* LaSc$_{2}$N$_{3}$ (space group P$\bar{3}$m1, No. 164): GGA-PBEsol lowest zone-center optical phonon frequency (negative if imaginary) 79.48 cm⁻¹
* Ge5Si (space group P3m1), at 0.5 GPa: GGA-PBE lowest zone-center optical phonon frequency (negative if imaginary) 56.06 cm⁻¹
* Al$_{2}$NP (space group P3m1, No. 156), -1% equibiaxial strain in (0001): AM05 lowest zone-center optical phonon frequency (negative if imaginary) 145.1 cm⁻¹
* HfWS$_{4}$ (space group P$\bar{4}$m2, No. 115): PET-OMat-S (machine-learned potential) lowest zone-center optical phonon frequency (negative if imaginary) -66.07 cm⁻¹
* Hf$_{3}$NbO$_{8}$ (space group Cmmm, No. 65): MACE-MPA-0 (machine-learned potential) lowest zone-center optical phonon frequency (negative if imaginary) -181.7 cm⁻¹
* RuAl2 (space group P-3m1): r²SCAN (remark: doubtful: differences from other cells or methods may come from unequal k-meshes, smearings or other settings) lowest zone-center optical phonon frequency (negative if imaginary) 174.9 cm⁻¹
* L10 PtPd, +1.5% equibiaxial strain in (001): GGA-PBE lowest zone-center optical phonon frequency (negative if imaginary) 144.0 cm⁻¹
* hcp aluminum, +1% equibiaxial strain in (0001), other strain components zero: r²SCAN lowest zone-center optical phonon frequency (negative if imaginary) 157.5 cm⁻¹
* cadmium metastannate (space group R32, No. 155), +1.5% equibiaxial strain in (0001): MACE-MPA-0 (machine-learned potential) lowest zone-center optical phonon frequency (negative if imaginary) 71.60 cm⁻¹
* RuIrNiAl$_{3}$ (space group P4mm, No. 99): MACE-MPA-0 (machine-learned potential) lowest zone-center optical phonon frequency (negative if imaginary) 97.76 cm⁻¹
* CdZnGe$_{2}$O$_{6}$ (space group R3, No. 146): SevenNet-l3i5 (machine-learned potential) lowest zone-center optical phonon frequency (negative if imaginary) 83.03 cm⁻¹
* Cu$_{3}$Ag$_{3}$Sn$_{2}$ (space group P4mm, No. 99): PET-OMAD-S (machine-learned potential) lowest zone-center optical phonon frequency (negative if imaginary) 42.85 cm⁻¹
* TaWAl (space group P$\bar{6}$m2, No. 187): EAM (force field) lowest zone-center optical phonon frequency (negative if imaginary) -98.28 cm⁻¹
* BeSc$_{2}$P$_{2}$Se (space group P$\bar{6}$m2, No. 187): GGA-PBE lowest zone-center optical phonon frequency (negative if imaginary) 50.46 cm⁻¹
* fluorite calcium fluoride, +1.5% uniaxial deformation along [110]: GGA-PBE lowest zone-center optical phonon frequency (negative if imaginary) 223.3 cm⁻¹
* ordered Ge$_{0.25}$Si$_{0.75}$ (space group R3m, No. 160): PET-MAD-S 1.6 (machine-learned potential) lowest zone-center optical phonon frequency (negative if imaginary) 100.1 cm⁻¹
* zirconium silicate (space group P2$_{1}$2$_{1}$2, No. 18), same cell size and shape as GeSiO$_{4}$: GGA-PBEsol lowest zone-center optical phonon frequency (negative if imaginary) -109.0 cm⁻¹, mean electronic dielectric constant ε$_{∞}$ 4.694, long-wavelength index of refraction (isotropic average) 2.167; vs expt.: unstrained ZrSiO4 (phase not stated): electronic permittivity = 3.8 (refractive index squared); unstrained ZrSiO4 (zircon, I41/amd): refractive index = 1.92 (at 589 nm, 298 K)
* Pb$_{2}$TlTaO$_{6}$ (space group Fm$\bar{3}$m, No. 225): SevenNet-l3i5 (machine-learned potential) lowest zone-center optical phonon frequency (negative if imaginary) -187.6 cm⁻¹
* PbSnGe$_{2}$ (space group P3m1, No. 156): PET-OMat-S (machine-learned potential) lowest zone-center optical phonon frequency (negative if imaginary) 22.63 cm⁻¹
* InCuO (space group Cmme, No. 67): MACE-MPA-0 (machine-learned potential) lowest zone-center optical phonon frequency (negative if imaginary) -37.11 cm⁻¹
* ordered Si$_{0.5}$Ge$_{0.5}$ (space group P6$_{3}$/mmc, No. 194), +2.4% uniaxial deformation along [11$\bar{2}$0]: DFT-LDA lowest zone-center optical phonon frequency (negative if imaginary) 58.43 cm⁻¹
* IrO2 (space group P42/mnm), +2% uniaxial strain along [001], other dimensions held: DFT-LDA lowest zone-center optical phonon frequency (negative if imaginary) 180.4 cm⁻¹
* Al4PSb3 (space group Pmm2), -1% biaxial strain in the (001) plane: GGA-PBEsol lowest zone-center optical phonon frequency (negative if imaginary) 54.27 cm⁻¹
* KNa2AgO2 (space group I4mm): GGA-PBE lowest zone-center optical phonon frequency (negative if imaginary) 72.82 cm⁻¹
* CaPbTi$_{2}$O$_{5}$Se (space group Amm2, No. 38): GGA-PBE lowest zone-center optical phonon frequency (negative if imaginary) 41.78 cm⁻¹
* Nb$_{2}$Cd$_{3}$Bi$_{4}$ (space group P$\bar{4}$3m, No. 215): MACE-MPA-0 (machine-learned potential) lowest zone-center optical phonon frequency (negative if imaginary) -30.36 cm⁻¹
* HgZnSeTe (space group P3m1, No. 156), same cell size and shape as CdZnSeTe: GGA-PBE lowest zone-center optical phonon frequency (negative if imaginary) 32.23 cm⁻¹
* Ba2ZrSnO6 (space group P4/mmm): GGA-PBEsol lowest zone-center optical phonon frequency (negative if imaginary) 87.06 cm⁻¹
* ordered Ge$_{0.625}$Si$_{0.375}$ (space group P3m1, No. 156), -3.6% uniaxial deformation along [0001]: Tersoff (force field) lowest zone-center optical phonon frequency (negative if imaginary) 69.65 cm⁻¹
* Sn2CGe (space group P3m1): MACE-MPA-0 (machine-learned potential) lowest zone-center optical phonon frequency (negative if imaginary) 21.83 cm⁻¹
* Th$_{2}$SbN$_{2}$ (space group I4/mmm, No. 139), -2% equibiaxial strain in (001): GGA-PBEsol lowest zone-center optical phonon frequency (negative if imaginary) 73.69 cm⁻¹
* AuBiO2 (space group P4mm): MACE-MPA-0 (machine-learned potential) (remark: doubtful: it relaxed to a cell whose proportions differ from the given one's by over 8%) lowest zone-center optical phonon frequency (negative if imaginary) 59.77 cm⁻¹